Computed values

Q: What does r2SCAN+rVV10//rev-vdW-DF2 give for atomic F adsorbed on Si-terminated tetragonal WSi2(112) precovered with 14.5 F per nm² (1.24 nm² cell) (remark: the same calculation in rev-vdW-DF2 missed its lab check on clean surfaces; the surface itself rearranges; the layer rearranges into a lower form than its reference; may include a further rebuilding of the surface)?
A: The adsorption energy (negative if bound) is -4.33 eV and the change in adsorption energy from the clean surface (positive if weaker) is 1.28 eV.

Task: estimate the HSE06-D3//r2SCAN+rVV10 result for SiHMe3 adsorbed on bare GaN(10-10) (coverage 1.01 per nm², intact) (remark: not checked against measurements; at best metastable, as a reacted form is lower in r2SCAN+rVV10).
Answer: adsorption energy (negative if bound) -1.05 eV

Q: What does optB88-vdW//rev-vdW-DF2 give for CH3OH on PF3-precovered Rh(111) (3.0 PF3/nm²) (A = 1.01 nm²) (remark: the same calculation in rev-vdW-DF2 missed its lab check on clean surfaces)?
A: The adsorption energy (negative if bound) is -0.86 eV and the change in adsorption energy from the clean surface (positive if weaker) is -0.16 eV.

Task: estimate the r2SCAN+rVV10//rev-vdW-DF2 result for RuOF4 adsorbed on Ru(0001) precovered with 5.9 CH3 per nm² (1.02 nm² cell) (remark: the same calculation in rev-vdW-DF2 missed its lab check on clean surfaces).
Answer: adsorption energy (negative if bound) -5.01 eV and change in adsorption energy from the clean surface (positive if weaker) 0.39 eV

Q: What does r2SCAN+rVV10 give for aniline adsorbed on fluorinated bixbyite In2O3(111), with 10.1 F per nm² (intact molecule, surface coverage 0.56 nm^-2) (remark: not checked against measurements; one of several forms of this termination; a bond of the surface opens)?
A: The adsorption energy (negative if bound) is -1.76 eV.

Q: What does RPBE//rev-vdW-DF2 give for Mo(C6H6)2 adsorbed on Si-terminated Mo5Si3(110) (remark: the same calculation in rev-vdW-DF2 missed its lab check)?
A: The adsorption energy (negative if bound) is -0.16 eV and the formation energy (against Mo(s), CH4(g) and H2(g)) is 15.67 eV.

Task: estimate the r2SCAN+rVV10 result for Ta(NMe2)5 adsorbed on chlorinated monoclinic HfO2(-111), with 2.3 terminal Cl and 6.9 bridging Cl per nm² (intact molecule, surface coverage 0.76 nm^-2) (remark: not checked against measurements).
Answer: adsorption energy (negative if bound) -0.75 eV

Q: What does RPBE//rev-vdW-DF2 give for IrF6 adsorbate on the Si-terminated (011) surface of IrSi (axis setting b < a < c) precovered with 7.6 Si atoms per nm² (A = 1.57 nm²) (remark: the same calculation in rev-vdW-DF2 missed its lab check on clean surfaces; the surface itself rearranges; an adsorbed state may be short-lived; it may split as it lands)?
A: The adsorption energy (negative if bound) is -4.65 eV.

Q: What does ωB97M-V//r2SCAN+rVV10 give for AlMe2(OiPr) adsorbed on a free monolayer of WS2 (intact molecule, surface coverage 0.72 nm^-2) (remark: not checked against measurements; counts from the monomer, though the vapour can be largely dimers)?
A: The adsorption energy (negative if bound) is -0.78 eV.

Task: estimate the RPBE//rev-vdW-DF2 result for CH3NCHC(CH2)OH adsorbed on Ni/Si-terminated NiSi(010) (axes b < a < c) (remark: the same calculation in rev-vdW-DF2 missed its lab check).
Answer: adsorption energy (negative if bound) -1.23 eV and formation energy (against CH4(g), H2O(g), NH3(g) and H2(g)) 5.24 eV

Q: What does r2SCAN+rVV10 give for RuO4 adsorbed on bare GaAs(110) (coverage 0.74 per nm², intact) (remark: this method missed its lab check; partly dissociated, with a bond stretched by over 18%; a bond of the surface opens)?
A: The adsorption energy (negative if bound) is -2.64 eV.

Q: What does r2SCAN+rVV10 give for adsorbed 2-propanol on a bare Cu(100) surface (intact molecule, surface coverage 0.99 nm^-2) (remark: this method missed its lab check)?
A: The adsorption energy (negative if bound) is -0.80 eV.